At the DFT-PBE level, substitutional In on the Sn site (In_Sn) in SnCoO2 [R-3m] (1 out of 7) (remark: doubtful: it includes the strain energy of another functional's geometry) shows a substitutional energy of -0.37 eV.
At the SevenNet-0 (machine-learned potential) level, substitutional Hf on the Bi site (Hf_Bi) in Ge2BiSbTe5 [R3m] (1 out of 4) (remark: doubtful: it includes the strain energy of another functional's geometry) shows a substitutional energy of -1.01 eV.
At the PET-MAD-S 1.6 (machine-learned potential) level, substitutional B on the Si site (B_Si) in Cu2HgSiSe4 [I-4] (1 out of 4) shows a substitutional energy of 1.05 eV.
At the DFT-PBEsol level, substitutional Al on the Ge site (Al_Ge) (site 4 of 5) in ordered Si0.125Ge0.875 [Amm2] (1 out of 28) shows a substitutional energy of 0.30 eV.
According to DFT-r2SCAN, substitutional P on the Te site (P_Te) (next to 3 W) in NbWTe4 [P-6m2] (1 out of 16) (remark: doubtful: it includes the strain energy of another functional's geometry) has a substitutional energy of 0.41 eV.
At the revPBE level, Ta substituting for W in IrWO5 [Amm2] (1 in 4) (remark: doubtful: it includes the strain energy of another functional's geometry) shows a substitutional energy of -2.56 eV.
At the rev-vdW-DF2 level, substitutional Sb on the Mo site (Sb_Mo) in ordered W0.5Mo0.5SeTe [P-6m2] (1 out of 4) (remark: doubtful) shows a substitutional energy of 3.11 eV.
According to DFT-PBEsol, substitutional Sc on the Hf site (Sc_Hf) in Hf3InN4 [Pm-3m] (1 out of 24) (remark: doubtful) has a substitutional energy of -1.04 eV.
At the PET-OMAD-S (machine-learned potential) level, substitutional Cd on the Al site (Cd_Al) in chalcopyrite CuAlTe2 (1 out of 8) shows a substitutional energy of 0.34 eV.
At the vdW-DF-cx level, S substituting for N (next to 3 Al and 1 Ga) in Ga2AlN3 [P3m1] (1 in 12) (remark: doubtful: it includes the strain energy of another functional's geometry) shows a substitutional energy of 2.89 eV.
At the DFT-PBE level, substitutional Ba on the Rb site (Ba_Rb) in ordered Rb0.5Na0.5HO [Pm] (1 out of 6) shows a substitutional energy of -1.42 eV.
At the DFT-PBEsol level, substitutional S on the P site (S_P) in ordered In0.5Al0.5P0.5As0.5 [P3m1] (1 out of 9) (remark: doubtful: it includes the strain energy of another functional's geometry) shows a substitutional energy of 0.27 eV.